Computed values

Compound; System; Method; Remark; Increase in Gibbs energy at 25 °C across the pair of points setting the barrier in ωB97M-V [kJ mol⁻¹]
the aqueous cleavage of the Si-N bond of Si(NH2)2F-NHSiH3 (a cluster model of silicon nitride) by water (helped by H2SO4); 3 further explicit waters, etchant at 1 mol/L, its parts already together, associative path; B3LYP-D4/C-PCM; "this method missed its lab check; probably overstates the barrier, as another protonated group would leave first; ωB97M-V's Si-N barriers are far below those from measured etch rates"; 62.1
reaction SiH(OSiH3)2-SiH3 + HF2⁻ (Si-Si cleavage, aqueous, Si native oxide cluster model); 1 M etchant, 3 more waters treated explicitly, associative channel; B3LYP-D4/C-PCM; "this method missed its lab check; rough, as its top isn't a saddle"; 52.8
aqueous-phase Si–H hydrolysis by H2O in the SiH2(SiH3)-H cluster model of Si; extra explicit H2O: 3, medium: pure water, mechanism: direct with no adduct; B3LYP-D4/C-PCM; this method missed its lab check; 144.1
H3PO4-induced splitting of B(OH)2-OB(OH)2 (B2O3 model cluster) at its B–O bond under aqueous conditions; 1 M etchant, 3 more waters treated explicitly, associative channel; B3LYP-D4/C-PCM; this method missed its lab check; 44.7
the aqueous cleavage of the Si-N bond of Si(OH)3-NHBH2 (a cluster model of SiBN) by OH⁻; 3 further explicit waters, etchant at 1 mol/L, associative path; B3LYP-D4/C-PCM; "this method missed its lab check; ωB97M-V's Si-N barriers are far below those from measured etch rates"; 90.0
wet-etch step in which acid hydrolysis with H3O⁺(aq) breaks the Si-O bond of SiF3-OB(OH)2 (model cluster for borosilicate glass); 1 M etchant, 3 more waters treated explicitly, associative channel; B3LYP-D4/C-PCM; "this method missed its lab check; a lower path may exist; probably too high, as the hydronium must stay beside the bond"; 67.6
HF-induced splitting of Si(OSiH3)3-OSiH3 (SiO2 model cluster) at its Si–O bond under aqueous conditions; 1 M etchant, 3 more waters treated explicitly, associative channel; B3LYP-D4/C-PCM; this method missed its lab check; 78.8
aqueous oxidation of the Si-Si bond of Si(BH3⁻)(SiH3)(OH)-SiH3 (a cluster model of silicon with boron) by HO2⁻; multistep oxidation in 1 M etchant with 3 extra explicit solvent waters; B3LYP-D4/C-PCM; "this method missed its lab check; continuum solvation is poor at so high a charge"; 62.5